DFT results

Mo(321): MoO2(acac)* -> MoO2* + acac*, acac: acetylacetonate / rev-vdW-DF2 (remark: this method missed its lab check; a lower path, on which other bonds change too, may exist; a much lower path may exist) / energy barrier for the surface reaction from the adsorbed initial state: 1.82 eV
transfer of one O atom from adsorbed CH3C(O)2CHC(CH3)O to the Ru(10-15) surface to leave adsorbed acetylacetonate, acac: acetylacetonate / rev-vdW-DF2 (remark: this method missed its lab check) / energy barrier for the surface reaction from the adsorbed initial state: 0.55 eV
surface reaction CH2CHC_ads → CHCHC_ads + H_ads on single-crystal Rh(111) / RPBE//rev-vdW-DF2 / energy barrier for the surface reaction from the adsorbed initial state: 0.68 eV